Q: What does PET-OMat-S (machine-learned potential) give for TaNb2 [Fmmm]?
A: The ΔEf is 0.0 eV per atom.

Q: What does PBE+D3(BJ) give for a neutral Ta vacancy (site 2 of 2) in Ta3NbSe8 [P-6m2] (36-atom cell)?
A: The N(E) within ~0.4 eV of EF is 0.551 states/eV per atom.